First-principles data

[RPBE//rev-vdW-DF2] reaction Ru(dmpd)2* → Ru(CH3C(CH)CHC(CH2)CH3)(dmpd)* + H* on Ru(10-15) precovered with 11.8 H per nm², 1.69 nm² cell, dmpd: 2,4-dimethylpentadienyl (remark: an adsorbed state may be short-lived; the reactant is unbound in this method, so this means little): activation barrier from the adsorbed reactant = 0.04 eV
[rev-vdW-DF2] α-cristobalite SiO2(101) with 4.9 single silanols per nm², band of the Si-O stretch of OH bonded to Si (mixed with the motion of the slab's own bonds; bend of OH bonded to Si; the higher in wavenumber of 2 such; 2 modes per cell) at the reacting site after the step O-H* + SiMe3(OEt) → O-SiMe2(OEt)* + CH4, 1.6 nm² cell (remark: the product may have lower forms): mean length of the stretching bonds = 1.630 Å
[PBEsol on HSE06 geometries] monoclinic zirconium oxide in P2₁/c, defect pair of a Cl dopant on an O site and a C dopant on an O site, -2 charge state, spin-1/2, at O sites with 4 and 3 Zr neighbors at average distances of 2.21 and 2.09 Å respectively, near-C1 symmetry: net spin on all the C atoms = 0.00 electrons, net spin on all the Cl atoms = 0.01 electrons, net spin on all the O atoms = 0.30 electrons, net spin on all the Zr atoms = 0.68 electrons
[r2SCAN on r2SCAN+rVV10 geometries] HfS₂ in space group P-3m1 doped to 1.7×10²¹ cm⁻³ with Ta on the Hf sublattice (11.1% of sites), ordered uncharged dopants in a bulk layered crystal, r2SCAN+rVV10-optimized lattice of the undoped material, spin-orbit effects ignored (remark: not checked against measurements): Fermi level above the conduction band edge (undoped host with as many electrons in jellium) = 0.185 eV
[HSE06 hybrid DFT] 4H-carborundum in P6₃mc, defect pair of the C vacancy and a Ga dopant on a Si site, 4H host, Si-sublattice h site and C-sublattice k site, 0 charge state, spin-1/2, near-Cs symmetry: net spin on all the C atoms = 0.27 electrons, net spin on all the Ga atoms = 0.01 electrons, net spin on all the Si atoms = 0.72 electrons
[ωB97X-D3(BJ)] gas-phase insertion transition state [SiH₂Cl₂···GeH₂]‡ leading to GeH₂ClSiH₂Cl, on the singlet potential energy surface: Si-Cl distance (breaking bond) = 2.20 Å, Si-Cl Mayer bond order (breaking bond) = 0.81, Si-Ge distance (forming bond) = 2.62 Å, Si-Ge Mayer bond order (forming bond) = 0.55, Ge-Cl distance (forming bond) = 2.46 Å, Ge-Cl Mayer bond order (forming bond) = 0.46
[harmonic transition-state theory on rev-vdW-DF2] decomposition of adsorbed SiI₂ to adsorbed SiI and adsorbed I on silicon-terminated TaSi₂(10-12) with 15.7 preadsorbed silicon atoms per square nanometer, 1.53 nm² surface supercell (remark: this method missed its lab check on clean surfaces' barriers; the surface itself rearranges; the layer rearranges into a lower form than its reference; the barrier may be too high, as the path starts above the reactants' lowest state; counts from the reactant's rearranged layer; the top may be too high, as its layer is in a higher form than the reactant's; the layer is metastable): log10 of the forward rate constant in s⁻¹ (200 °C) = 8.7, log10 of the forward rate constant in s⁻¹ (300 °C) = 9.4, log10 of the forward rate constant in s⁻¹ (400 °C) = 9.9, log10 of the backward rate constant in s⁻¹ (300 °C, per site at unit coverages) = 7.1
[HSE06 on r2SCAN geometries] amorphous Ga-Zn oxide (Ga:Zn = 2:1), Ga atom (with a share of the trapped electrons; neighbours O at 1.88, 1.93 and 1.98 Å; H at 2.05 Å; nearest metal Ga at 2.42 Å; 1.47 Å from the defect) at an O vacancy holding one H (charge -1; as H on metal; the missing O was bonded to 3 Ga; nearest metals Ga at 1.5 Å, Ga at 1.7 Å, Ga at 2.1 Å, Zn at 3.6 Å and Ga at 3.6 Å) (remark: such values missed their lab check; a learned potential made the glass; metals trap two of the electrons): quadrupole coupling C_Q of ⁷¹Ga = -25.6 MHz, field-gradient asymmetry η = 0.55
[r2SCAN meta-GGA] In-Ga-O in the amorphous phase (In:Ga at. ratio 1:1), O atom (bonded to 1 In and 2 Ga at 1.86 to 2.10 Å), quenched sample no. 7, free of defects (remark: such values missed their lab check; a learned potential made the glass): quadrupole coupling C_Q of ¹⁷O = 4.94 MHz, field-gradient asymmetry η = 0.05
[r2SCAN meta-GGA] Mo on the Ru site at the Σ3 (111)[1-10] symmetric tilt grain boundary of CsCl-type RuAl, solute coverage 3.24 atoms/nm²: shortest Mo-Ru distance = 2.33 Å, shortest Mo-Al distance = 2.64 Å, Bader charge of the Mo solute = -0.14 e, expansion normal to the boundary, relative to the clean one = 0.07 Å
[harmonic transition-state theory on rev-vdW-DF2] Al(CH₃CH(CH₂)CH₃)2F → Al(CH₃CH(CH₂)CH₃)F + CH₃CH(CH₂)CH₃ (all species adsorbed, Ni₂Al₃(10-11), Al termination) (remark: this method missed its lab check on barriers): log10 of the forward rate constant in s⁻¹ (200 °C) = 6.6, log10 of the forward rate constant in s⁻¹ (300 °C) = 7.6, log10 of the forward rate constant in s⁻¹ (400 °C) = 8.3, log10 of the backward rate constant in s⁻¹ (300 °C, per site at unit coverages) = 5.6, log10 of the reaction probability per collision from the gas (300 °C) = 0.0
[r2SCAN meta-GGA] monoclinic HfO2 in P21/c, Al on Hf's site next to interstitial Cu, charge 0: Bader charge of Hf (one atom 3.8 Å from the defect's centre) = 2.63 e, Bader charge of O (one atom 3.8 Å from the defect's centre) = -1.36 e, Bader charge of O (one atom 5.9 Å from the defect's centre) = -1.30 e